Computed values

With DFT (PBEsol), we obtain for the (310) surface of A15 Nb3Ga (space group Pm-3n) a work function φ of 4.1 eV. Calculations on CuCd2GaTe4 (space group I-42m) with the RPA on the bulk modulus (on r2SCAN's orbitals) yield a bulk modulus K calculated within the RPA of 47.5 GPa.